DFT results

Task: estimate the r2SCAN+D3(BJ) result for Ga2NP (R-3m).
Answer: electronic density of states near the Fermi level (within about 0.2 eV) 0.247 states/eV per atom and ⟨vF⟩ 9.296 10⁵ m/s

Task: estimate the DFT-PBEsol result for the sodium lanthanum neodymium oxide Na2LaNdO4 (I-4m2) (under uniaxial strain of +1% in the [110] direction).
Answer: average volume per atom 16 Å^3/atom

Q: What does DFT-PBEsol give for the Fe-Pt-Ni compound Fe2Pt3Ni3 (Pmm2) (biaxial ε∥ = +0.8%, (001) plane)?
A: The unit cell dimension a is 3.670 angstrom, the lattice constant b is 5.331 angstrom, the unit-cell edge length c is 5.205 angstrom, the volumetric mass density is 14.24 g/cm³, the mean nearest-neighbour (NN) spacing is 2.494 angstrom and the distance from platinum to the closest atom in its first coordination shell is 2.457 angstrom.

Task: estimate the SevenNet-0 (machine-learned potential) result for the niobium molybdenum oxide NbMoO5 (Amm2) (under uniaxial strain of -0.5% in the [001] direction).
Answer: strain energy per atom 0.209 meV atom⁻¹ and uniaxial normal stress (compression negative) -0.962 GPa